Simulation summary

DFT-HSE06 run on Ni₂PdMoGe₂ in P4mm, uniaxial strain ∥ [001]: -1% finished: average volume per atom = 13.4 Å³ per atom
DFT-r2SCAN run on Zn₂PdNiAs₂ in P4̄m2, +1.5% strain along [100], no Poisson relaxation (remark: without LO-TO splitting) finished: highest Γ-point phonon frequency = 226 cm^-1
DFT-r2SCAN run on GaAl4PAs4 in Imm2, at 3 GPa finished: maximum first-shell bond length around gallium = 2.427 angstrom, volume change = -3.509 %
HSE12s run on MoCrN in P4/nmm, on the lattice of NbCrN finished: near-Fermi-level density of states (DOS, window half-width ≈ 0.2 eV) = 0.348 states/eV per atom
MACE-MPA-0 (machine-learned potential) run on ZrSi₂O₆ in C2/m finished: average volume per atom = 10.0 Å³ per atom
DFT-r2SCAN run on Mg₆SeTe₅ in R3, +3% (101̄0) biaxial strain finished: lowest q = 0 optical phonon frequency ν_opt (minus sign if imaginary) = 44.57 cm^-1
DFT-HSE06 run on Pb2In2STe4 in P-3m1 finished: calculated band gap = 0.36 eV
DFT-HSE06 run on HgCd₄SSe₄ in R3m, +0.8% (0001) biaxial strain finished: strain perpendicular to the (0001) plane = -0.664 %
DFT-r2SCAN run on ZrTaW8 in P-1 finished: average volume per atom = 16.5 Å³ per atom
PBEsol+DMFT run on Mn₈Pd in I4/mmm, at the lattice parameters of PdNi₈ finished: largest persistent d-electron local moment in the paramagnet = 0.738 Bohr magnetons, largest instantaneous d-shell moment m_inst = 2.215 Bohr magnetons, quasiparticle mass renormalization = 1.814
MACE-MPA-0+D3(BJ) (machine-learned potential) run on ScAsS₄ in P1̄ finished: bulk modulus = 30 GPa
DFT-PBEsol run on ZrTiSb in I4mm finished: average volume per atom = 19.8 Å³ per atom